Computed values

hexagonal Cu6PtCo (P-6m2) was studied in MACE-MPA-0 (machine-learned potential) (remark: without LO-TO splitting), where its ω_max(Γ) equals 235 1/cm.
Within DFT (PBEsol), perovskite-type RbNbO3 (Amm2) (-1.5% biaxial strain in the (001) plane) (remark: without LO-TO splitting) is found to have an ω_max(Γ) of 608 1/cm.
Within DFT-LDA, orthorhombic NiRb2Te2 (Immm) (+1.5% shear strain between [100] and [010]) (remark: without LO-TO splitting) is found to have an ω_max(Γ) of 255 1/cm.
Within PET-OMat-S (machine-learned potential), tetragonal PbSb (P4/mmm) (remark: without LO-TO splitting) is found to have an ω_max(Γ) of 82 1/cm.
monoclinic Bi4AsO4I (C2/m) was studied in SevenNet-0 (machine-learned potential) (remark: without LO-TO splitting), where its ω_max(Γ) equals 384 1/cm.
Within DFT (PBE), CeOSe (F-43m) (remark: without LO-TO splitting) is found to have an ω_max(Γ) of 204 1/cm.
Within PET-OMAD-S+D3(BJ) (machine-learned potential), Zn3Bi2S2Cl8 (C2/m) (remark: without LO-TO splitting) is found to have an ω_max(Γ) of 405 1/cm.
CaF2-type cobalt disilicide (-1.5% biaxial strain in the (001) plane) was studied in AM05 (remark: without LO-TO splitting), where its ω_max(Γ) equals 376 1/cm.
trigonal Ta2W (P-3m1) was studied in DFT-LDA (remark: without LO-TO splitting), where its ω_max(Γ) equals 171 1/cm.
monoclinic Sn4Se5S3 (Cm) (+3% uniaxial strain along [001]) was studied in PBE+D3(BJ) (remark: without LO-TO splitting), where its ω_max(Γ) equals 298 1/cm.
Within DFT (PBE), trigonal Al3InN4 (P3m1) (on the lattice of GaAl3N4) (remark: without LO-TO splitting) is found to have an ω_max(Γ) of 875 1/cm.
Within MACE-MPA-0 (machine-learned potential), monoclinic Zn3HgTe4 (Cm) (remark: without LO-TO splitting) is found to have an ω_max(Γ) of 164 1/cm.